[r2SCAN] α-quartz silica in P3_221, C_i, defect charge -2, C1 point symmetry: length of the defect's C-O bond = 1.456 Å, net integrated spin magnetization = 0 μ_B
[optB88-vdW//rev-vdW-DF2] Ru(Me-amd)2(CO)2 adsorbed on Ru(0001) precovered with 5.0 H per nm², 1.59 nm² cell, Me-amd: N,N'-dimethylacetamidinate (remark: the same calculation in rev-vdW-DF2 missed its lab check on clean surfaces; the search may have missed a lower arrangement of the layer): adsorption energy, with more negative values meaning stronger binding = -3.50 eV, ΔE_ads relative to the clean surface (positive = weaker adsorption) = 0.01 eV